Computed values

Crystal  Space group  System  Functional  Calculated Eg [eV]
Ba2FeMoO6  No. 123  P4/mmm order with 33% unlike pairs  HSEsol  0.0
ordered Hf0.75Zr0.25O2  No. 2  P-1 order with 41% unlike pairs  HSE06@PBE  5.8
GeHfO4  No. 65  -  HSEsol  3.3
Hf2Na2O5  No. 123  -  PBE0@PBE  4.2